{"formula": "N at the Σ7(321)[-111] symmetric tilt GB in fcc Cu", "case": "at interstitial sites, 4.18 atoms nm⁻² of solute", "xc": "r2SCAN + Landauer transport", "remark": "this method missed its lab check on pure metals' clean boundaries; may not be converged", "specific resistance added to the clean boundary's [fΩ m²]": 0.718, "specific resistance [fΩ m²]": 0.875, "mean electron reflection probability [%]": 50.0, "Landauer conductance per area [×10¹⁵ S/m²]": 0.5716}
{"formula": "Hf on Si's site near the interface of Hf0.5Zr0.5O2/SiO2 on Si(001)", "case": "0.1 Å into the amorphous Hf0.5Zr0.5O2 from interface 2, the first interface of SiO2 with Hf0.5Zr0.5O2, at a site bonded to 4 O, Fermi level at the VBM of Si, against hcp Hf and Si", "xc": "r²SCAN", "remark": "one site in one model; not converged with the cell's size; not checked against measurements", "formation energy (charge 0) [eV]": -2.14, "formation energy (charge -1) [eV]": -0.13}
{"formula": "HfO2", "sg": "Pca21", "case": "Sc on Hf's site next to Si on Hf's site, charge -2, C1 symmetry", "xc": "PBEsol at r2SCAN's lattice", "mean distance from Si to 3 O neighbours (for the defect's Si) [Å]": 1.708}
{"formula": "alpha-aluminium oxide", "case": "(Y_Al–Zr_Al) defect complex, charge -1, spin 1, about C1 symmetry, nucleus: O with 3 Al at 1.82 to 2.06 Å and 1 Y at 2.23 Å, 3.34 Å from the atom with the most spin", "xc": "r2SCAN on HSE06 geometries", "quadrupole coupling eQVzz/h of ¹⁷O [MHz]": 3.14, "net spin on the atom (in its Voronoi cell) [electrons]": 0.042}
{"formula": "conversion of adsorbed NH3 and adsorbed fluorine into adsorbed NH2 and adsorbed HF on Al/Ru-terminated RuAl(110)", "xc": "optB88-vdW//rev-vdW-DF2", "remark": "the same calculation in rev-vdW-DF2 missed its lab check", "activation barrier from the separately adsorbed reactants [eV]": 1.31}
{"formula": "hydroxylated anatase TiO2(001), with 4.7 terminal OH per nm²", "case": "Ti atom (in C2H7O3Ti; bonded to 3 O, and to 2 O of the surface) of the adsorbed product of the step O-Ti(OMe)3* + H2O → O-Ti(OH)(OMe)2* + MeOH (earlier: Ti(OMe)4 monomer binds at O-H and loses OMe as MeOH), coverage 0.78 per nm²", "xc": "HSE06 ΔSCF on r2SCAN+rVV10 geometries", "remark": "its lab check passed, but had no case like this; the real surface's full reconstruction is left out; the product may have lower forms; less sure for a transition metal in a compound", "core-level Ti 2p3/2 binding-energy shift (relative to the substrate's own line) [eV]": -0.54}
{"formula": "SnF4(001)", "case": "reaction Sn(OH)2* + F* + H2O(g) → Sn(OH)3* + HF(g) at a top Sn atom (originally bonded to 6 F), simulation cell with a 1.65 nm² cross-section parallel to the surface", "xc": "rev-vdW-DF2//r2SCAN+rVV10", "remark": "not checked against measurements", "reaction energy of the ligand's uptake [eV]": -0.13}
{"formula": "cubic diamond (carbon)", "case": "point defect Y_C, charge +2, spin 3/2, about C3v symmetry, nucleus: C with 3 C at 1.50 Å and 1 Y at 2.05 Å, 3.13 Å from the atom with the most spin", "xc": "HSE06", "remark": "the ground state is unsure", "principal ¹³C hyperfine value (smallest in size) [MHz]": -0.89, "principal ¹³C hyperfine value (middle in size) [MHz]": -0.89, "principal ¹³C hyperfine value (largest in size) [MHz]": 9.28, "core-polarization part of the isotropic ¹³C hyperfine coupling [MHz]": -3.68}
{"formula": "tetragonal (P42/nmc) ZrO2 co-doped with 6.25 at.% Zn and 6.25 at.% W (cation basis)", "case": "σ = 0, single SQS configuration, Zr28Zn2W2O64", "xc": "r2SCAN+rVV10", "remark": "this method missed its lab check; the tetragonal cell is distorted, and is tetragonal only on average", "mean static permittivity (at fixed strain)": 52.5, "lowest principal static permittivity (at fixed strain)": 19.6, "middle principal static permittivity (at fixed strain)": 59.5, "highest principal static permittivity (at fixed strain)": 78.3}
{"formula": "Sb-doped In2O3 (Ia-3, 9.5×10²⁰ cm⁻³, 3.12% of In sites substituted)", "case": "ordered neutral dopants, site CN = 6 (O neighbors), undoped-host lattice (r2SCAN), site sym. -3, w/o SOC", "xc": "TASK on r2SCAN geometries", "remark": "the same calculation in HSE06 missed its lab check; another form is close in energy, and other methods may prefer it; the Fermi level is uncertain", "Fermi level above the valence band edge [eV]": 4.018, "rise of the absorption edge [eV]": 1.376}
{"formula": "IGZO (ZnInGaO4)", "sg": "R3m", "case": "point defect Li_Ga, ordered model, q = -2, n_def = 1×10²⁰ cm⁻³, without phonon-carrier scattering", "xc": "r2SCAN + T-matrix and Boltzmann transport", "remark": "this method missed its lab check on dopants that give free carriers; the defect's scattering is probably a little low; the real, disordered material conducts heat much less well", "mean phonon-defect scattering rate from the force-constant change alone (0.5 THz) [ns⁻¹]": 0.037}
{"formula": "Ti-for-Si substitution at the CSL interface of tetragonal WSi2(110) and TiN(111) (N-terminated)", "case": "1 solute per 0.71 nm², 4:9 surface unit cell match, twist angle 0.2°, TiN strain 1.2% and 0.4%", "xc": "PBEsol", "remark": "not checked against measurements; an idealized interface, with no sites tried inside the TiN; the solute relaxes over 1 Å off that site", "segregation energy from a substitutional site in bulk WSi2 (negative if bound) (most stable site) [eV]": -2.59}
{"formula": "non-crystalline In–Ga–Zn oxide with [In]:[Ga]:[Zn] = 1:3:6", "case": "Zn atom (bonded to 4 O at 1.89 to 2.06 Å), defect-free quenched configuration #5", "xc": "HSE06 on r2SCAN geometries", "remark": "such values missed their lab check; a learned potential made the glass", "quadrupole coupling C_Q of ⁶⁷Zn [MHz]": 25.6}
{"formula": "charge-compensated La-doped tetragonal ZrO2 (P42/nmc) with La on 6.25% of cation sites and vacancies on 1.56% of O sites", "case": "coherent with the (001) plane of the polar phase at -2% biaxial strain, in its own most stable orientation, one SQS supercell (Zr30La2O63)", "xc": "HSE06 on r2SCAN+rVV10 geometries", "remark": "the same calculation in r2SCAN+rVV10 missed its lab check", "energy relative to the polar Pca21 film [meV per formula unit]": -3.5}
{"formula": "amorphous indium-gallium oxide (2:1 In:Ga)", "case": "O atom (neighbours Ga at 1.92 Å (which has 5 O), In at 2.06 Å (6 O), In at 2.13 Å (6 O)), sample 3, generated by quenching, no defect introduced, smeared by 1 eV, energy axis anchored to the peak position measured for ZnO", "xc": "LAK with a full core hole on r2SCAN geometries", "remark": "not checked against measurements; a learned potential made the glass", "peak cross-section of the O K-edge absorption (1st of 3 peaks) [Mb]": 0.75, "peak cross-section of the O K-edge absorption (2nd of 3 peaks) [Mb]": 0.76, "peak cross-section of the O K-edge absorption (3rd of 3 peaks) [Mb]": 0.49}
{"formula": "magnesium monoxide (MgO)", "sg": "Fm-3m", "case": "(Al_Mg–Ga_Mg) defect complex, charge 0, atom: Al with 6 O at 1.93 to 2.00 Å, part of the defect", "xc": "r²SCAN", "Bader charge of Al (ground state) [e]": 2.51}
{"formula": "outward diffusion of N at the Ir(100) surface", "case": "1.7 N atoms/nm², from its most stable site up to 2.15 Å deep to that on the surface", "xc": "BEEF-vdW on rescaled rev-vdW-DF2 geometries", "remark": "not checked against measurements; the real surface reconstructs, unlike this one; not the effective barrier, as the route passes a lower minimum that would trap the atom", "energy of the saddle point relative to the starting site (without zero-point energy) [eV]": 0.25}
{"formula": "dinickel silicide (Ni2Si)", "sg": "Pnma", "case": "migration of the phosphorus interstitial, in its stable configuration P displaces Si and occupies its site, along [010], where diffusion is fastest", "xc": "PBEsol + harmonic transition-state theory on rescaled r2SCAN geometries and vibrations", "remark": "not checked against measurements; the lowest interstitial has a host atom off its site, which may take a high barrier to reach; in the undisturbed crystal it would dissolve less, bind to vacancies more strongly and perhaps move faster; the small cell strains the saddle, raising its energy; most of the impurity would be trapped at vacancies, so a measured diffusivity would be lower; reaching this path from the most stable site may cost more", "log10 of the diffusivity in m²/s (100 °C)": -18.3, "log10 of the diffusivity in m²/s (400 °C)": -12.9, "log10 of the diffusivity in m²/s (800 °C)": -10.3, "activation energy of diffusion (Arrhenius slope at 400 °C) [eV]": 0.92, "log10 of the diffusion prefactor D0 in m²/s (400 °C)": -6.0}
{"formula": "amorphous In-Ga-Zn oxide (In:Ga:Zn = 3:1:1)", "case": "O atom (bonded to 2 In and 2 Zn; to 2 In and 1 Zn without the defect; 2.44 Å from the defect) at an O vacancy holding one H (charge +1; as H on metal; the missing O was bonded to 2 In and 2 Zn; nearest metals Zn at 1.5 Å, In at 2.2 Å, In at 2.3 Å, Zn at 2.3 Å and Zn at 3.4 Å)", "xc": "HSE06 on r2SCAN geometries", "remark": "such values missed their lab check; a learned potential made the glass", "quadrupole coupling C_Q of ¹⁷O [MHz]": 3.20}
{"formula": "AlAs (F-43m) with Ge on 3.12% of the As sites (6.8×10²⁰ cm⁻³)", "case": "periodic array of neutral dopants, at the undoped r2SCAN lattice, no spin-orbit coupling", "xc": "LAK on r2SCAN geometries", "remark": "not checked against measurements", "spectral weight kept by the unfolded band (at the Fermi surface) [%]": 63, "share of the band on Ge (at the Fermi surface) [%]": 19, "share of the band on the replaced atom before doping (at the Fermi surface) [%]": 2.6}
{"formula": "the transition state in the aqueous oxidation of the Si-H bond of Si(GeH3)3-H (a cluster model of SiGe) by H2O2 with HF", "case": "3 further explicit waters, etchant at 1 mol/L, its parts already together, one-step oxidation; at this point: Si-O forms, H-O forms, Si-H breaks, O-O breaks and 4 H transfers", "xc": "B3LYP-D4/C-PCM", "Si-H distance (bond to the leaving group) [Å]": 1.539, "magnitude of the imaginary frequency [cm-1]": 525, "Si-O distance (forming bond) [Å]": 1.883, "angle between the forming bond and the bond to the leaving group [degrees]": 63}
{"formula": "reaction Al(N(CH3)2)(C2H5)* → Al(C2H5)* + N(CH3)2* on Al-terminated D023-ZrAl3(110)", "xc": "RPBE//rev-vdW-DF2", "remark": "this method puts whole depositions too far uphill", "reaction energy (each species adsorbed separately) [eV]": -0.25}
{"formula": "germanium (100)-(2×1) surface with one SH group and one hydrogen atom per dimer and the groups lined up on one side of the row", "case": "band of the Ge-S stretch of SH bonded to Ge (mixed with the Ge-S stretch of S bonded to Ge and Si; 2 modes per cell) at the reacting site after the step S-H* + SiMe3(NMe2) → S-SiMe3* + HNMe2, cell covering 1.3 square nanometres", "xc": "rev-vdW-DF2", "remark": "the product may have lower forms", "harmonic wavenumber (intensity-weighted mean) [cm-1]": 359}
{"formula": "non-crystalline In–Ga–Zn oxide with [In]:[Ga]:[Zn] = 2:3:1", "case": "Ga atom (bonded to 4 O at 1.80 to 1.98 Å), defect-free quenched configuration #6", "xc": "r²SCAN", "remark": "such values missed their lab check; a learned potential made the glass", "quadrupole coupling C_Q of ⁷¹Ga [MHz]": 24.8, "field-gradient asymmetry η": 0.68}
{"formula": "cobalt metal (Co)", "sg": "Fm-3m", "case": "free-standing 1.1 nm thick (110) film, thickness of 9 atomic planes", "xc": "r2SCAN on rescaled PBEsol geometries", "remark": "this method missed its lab check on elements' work functions", "work function [eV]": 4.56}
{"formula": "3C-SiC", "sg": "F-43m", "case": "B on C's site next to B on Si's site, 3C polytype, charge +1, C3v symmetry, local vibrational mode: the 2nd highest of 2, mostly of atoms other than the defect's B and B, 2-fold degenerate, in a phonon gap", "xc": "r²SCAN", "remark": "its lab check passed, but had no case like this; a nearby empty level may soften the modes too much; may depend on the cell's size and k-points", "isotope shift of the harmonic wavenumber (¹⁰B in place of ¹¹B at both of the defect's B) [cm-1]": 3.0}
{"formula": "bare, unpassivated (110) InP", "case": "C atom (in CH3; bonded to 3 H, and to In of the surface) of the adsorbed product of the step AlMe3 → AlMe2* + Me*, at a coverage of 0.68/nm²", "xc": "r2SCAN ΔSCF on r2SCAN+rVV10 geometries", "remark": "its lab check passed, but had no case like this; the product may have lower forms", "core-level C 1s binding energy (from the vacuum level of the adsorbate-free surface, calibrated to one measured line) [eV]": 287.84}
{"formula": "[Pb(HSO4)(H2O)5]⁺ cation in water", "case": "roughly octahedral, singlet, ligand bound by 1 sulfuryl O, protonated at sulfuryl O; ligand, in any protonation state: sulfate", "xc": "B3LYP-D4/C-PCM with no outer waters", "highest harmonic wavenumber [cm-1]": 3834}
{"formula": "gas-phase oxidative addition Rh[MeNC(Me)NMe](CO) + SiH2Cl2 → Rh[MeNC(Me)NMe](SiH2Cl)Cl(CO)", "case": "Me-amd: N,N'-dimethylacetamidinate", "xc": "ωB97X-D3(BJ)", "reaction entropy at 298 K and 1 bar [J/(mol K)]": -182.7, "zero-point contribution to the reaction enthalpy [kJ/mol]": 4.8}
{"formula": "polar orthorhombic HfO2 (space group 29) with cation-site Ca at 6.25% and compensating O vacancies on 3.12% of the O sublattice", "case": "(111)-oriented film at +2% epitaxial strain, biaxial, one Hf30Ca2O62 special quasirandom structure, uniform switching through the t-phase", "xc": "r2SCAN+rVV10", "remark": "the tetragonal structure is distorted", "mean travel of the anions relative to the cations [Å]": 0.438, "effective charge of an anion over its travel [e]": -1.94}
{"formula": "wolfram (W)", "sg": "Im-3m", "case": "Cu on W's site at the ⟨100⟩ edge dislocation, ⟨100⟩(011) slip system, dislocation line along ⟨011⟩, one defect every 8.9 Å along the dislocation", "xc": "RPBE on PBEsol geometries", "remark": "the same calculation in r2SCAN missed its lab check", "binding energy to the dislocation (positive if they attract) [eV]": 1.95}
{"formula": "clean Ag(111)", "case": "etch step CF4(g) → CF3 (on 1 Ag) + F (on 3 Ag) (CF4 breaking its C-F bond), simulation cell with a 1.15 nm² cross-section parallel to the surface", "xc": "transition-state theory on r2SCAN+rVV10", "remark": "not checked against measurements", "log10 of the rate of crossing the barrier in s⁻¹ (from the gas at 1 Torr, per free site, 25 °C)": -25.5, "log10 of the rate of crossing the barrier in s⁻¹ (from the gas at 1 Torr, per free site, 250 °C)": -12.7, "log10 of the rate of crossing the barrier in s⁻¹ (from the gas at 1 Torr, per free site, 600 °C)": -5.6, "log10 of the rate constant of crossing the barrier in s⁻¹ (from the adsorbed state, 25 °C)": -18.7, "log10 of the rate constant of crossing the barrier in s⁻¹ (from the adsorbed state, 250 °C)": -4.8}